HfZrPtTeS5 (space group Cm); BLYP (remark: doubtful: it includes the strain energy of another functional's geometry); formation energy: -1.1 eV per atom
ZnLaYAl (space group F-43m); HSE06; formation energy: -0.4 eV per atom
AuCdCuZn (space group F-43m); WC; formation energy: -0.1 eV per atom
NbAl2C2 (space group R-3m); RPA@r²SCAN; formation energy: -0.3 eV per atom
Hg<sub>3</sub>BiClI<sub>2</sub> (space group Pm); HSE06; formation energy: -0.4 eV per atom
RhNi<sub>7</sub> (space group Fm-3m); PET-OMat-S (machine-learned potential); formation energy: 0.0 eV per atom
TiNbCN (space group Pmma); LDA (remark: doubtful: it includes the strain energy of another functional's geometry); formation energy: -1.4 eV per atom
Ti<sub>2</sub>CAs (space group P6<sub>3</sub>/mmc); BEEF-vdW; formation energy: -0.9 eV per atom
Al<sub>6</sub>PAs<sub>5</sub> (space group C222); LDA; formation energy: -0.5 eV per atom
LaPtGaN (space group P4/nmm); BEEF-vdW; formation energy: -1.0 eV per atom
Ru<sub>3</sub>Ir (space group P-6m2); r2SCAN; formation energy: 0.0 eV per atom
Zr<sub>2</sub>CuZn (space group P4/mmm); mBEEF; formation energy: -0.2 eV per atom
CdZn<sub>4</sub>S<sub>3</sub>Se<sub>2</sub> (space group R3m); r2SCAN; formation energy: -0.9 eV per atom
RuRhPt<sub>2</sub>Al<sub>4</sub> (space group P4mm); optB86b-vdW (remark: doubtful: it includes the strain energy of another functional's geometry); formation energy: -0.9 eV per atom
Cu2HgSiSe4 (space group I-42m); LDA; formation energy: -0.3 eV per atom
Ti2CuAl3 (space group Cmmm); PBEsol; formation energy: -0.4 eV per atom
Cu<sub>2</sub>MgGeS<sub>2</sub>Te<sub>2</sub> (space group Fmm2); r2SCAN; formation energy: -0.5 eV per atom
ScZn3AlO6 (space group R3m); GAM (remark: doubtful: it includes the strain energy of another functional's geometry); formation energy: -1.9 eV per atom
AgZr<sub>6</sub>Sn (space group P-6m2); PBEsol; formation energy: -0.2 eV per atom
Ti<sub>3</sub>Ru (space group Pm-3n); LDA; formation energy: -0.3 eV per atom
Zr2MgIn (space group I4/mmm); LDA; formation energy: -0.2 eV per atom
Rb<sub>2</sub>Ag<sub>2</sub>SeTe (space group P-6m2); r²SCAN+SOC; formation energy: -0.8 eV per atom
YNi<sub>2</sub>SiP (space group I4mm); MACE-MPA-0 (machine-learned potential); formation energy: -1.0 eV per atom
AgCuHgSiS4 (space group I-4); PBEsol; formation energy: -0.4 eV per atom